Simulation summary

rVV10 predicts that BaMg3Se4 (P6_3/mmc) has a calculated bandgap of 1.52 eV.